1. dissociation of adsorbed CH₃CCHC(CH₂)O into CH₂CCHC(CH₂)O* and H* on Al-terminated NiAl(100): rev-vdW-DF2 (remark: not checked against measurements) surface reaction energy ΔE, each adsorbate in its own cell -0.36 eV
2. θ-Al₂O₃, Hf_Al–V_O, charge 0, spin 1/2, on the Al site with 6 O at a mean 1.93 Å and the O site with 3 Al at a mean 1.79 Å, about Cs symmetry, nucleus: Hf with 5 O at 2.07 to 2.27 Å, part of the defect and with the most spin: DD-PBE0 on HSE06 geometries ∫(ρ↑ − ρ↓) dV over the atom's Voronoi cell 0.484 electrons
3. amorphous InGaZnO_x (In/Ga/Zn molar ratio 5/1/6), In atom (neighbours O at 2.06, 2.12, 2.18 and 2.27 Å; nearest metal Zn at 2.75 Å; 2.03 Å from the defect) with the most spin in its sphere at an O vacancy holding one H (charge 0; as H on metal; the missing O was bonded to 2 In and 2 Zn; nearest metals Zn at 1.9 Å, In at 2.0 Å, In at 2.0 Å, Zn at 2.3 Å and Zn at 3.1 Å): HSE06 on r2SCAN geometries (remark: a learned potential made the glass; it may ionize in a larger cell; this form is never the stable one in HSE06) s-orbital spin population in the atom's PAW sphere 0.094 electrons, on-site p spin magnetisation within the PAW radius 0.060 electrons, d spin density integrated over the atom's PAW sphere 0.011 electrons
4. gallium phosphide GaP, Mn_Ga, net spin 4 μB at charge 0 and 5 μB at charge -1: HSE06 hybrid DFT (0/−) charge transition level above the VBM 0.26 eV, (0/−) charge transition level below the CBM 1.99 eV; vs experiment: GaP (F-43m): defect level above the valence band 0.4 eV (for Mn, deep acceptor), defect level above the valence band 400 meV (for Mn, acceptor, Mn3+ (d4))
5. Ge(100)-(2×1), with one H on each dimer atom, band of the N-C stretch of CH2 bonded to C and N (mixed with the N-C stretch of CH3 bonded to N; the lower in wavenumber of 2 such; one mode per cell) at the reacting site after the step Ge-H* + Hf(NEtMe)4 → Ge-Hf(NEtMe)3* + HNEtMe, 1.3 nm² cell: rev-vdW-DF2 (remark: not checked against measurements; the product may have lower forms) per-cell infrared absorption intensity for light polarized normal to the surface 11 km/mol
6. the third transition state in the aqueous cleavage of the Si-P bond of Si(OH)3-PH2 (a cluster model of phosphorus-doped silicon) by F⁻, 3 further explicit waters, etchant at 1 mol/L, associative path; at this point: H transfer: B3LYP-D4/C-PCM Si–P distance to the leaving group 3.969 Å, imaginary frequency magnitude 1106 cm⁻¹
7. α-cristobalite SiO₂(101) with 4.9 Q3 silanols per nm², etch step (*O)3SiF + HF(g) + NH3(g) → (*O)2SiF2 + *OH + NH3(g) (HF breaking the Si-O back bond, with NH3 as the proton's relay), 1.63 nm² cell: transition-state theory on rev-vdW-DF2//r2SCAN+rVV10 (remark: r2SCAN+rVV10 missed its lab check on barriers; the products lie above the transition state) log10 of the first-order rate constant in s⁻¹ for reaction of the adsorbed reactant at 25 °C -8.3, log10 of the first-order rate constant in s⁻¹ for reaction of the adsorbed reactant at 250 °C 0.7, log10 of the first-order rate constant in s⁻¹ for reaction of the adsorbed reactant at 600 °C 5.5
8. gas-phase protolysis Ru(C2H5)Cp(CO)2 + CH3CH2OH → Ru(CH3CH2O)Cp(CO)2 + C2H6: ωB97X-D3(BJ) ΔS of reaction at 1 bar and 298 K -20.7 J/(mol K), zero-point vibrational energy contribution to the heat of reaction -3.6 kJ mol⁻¹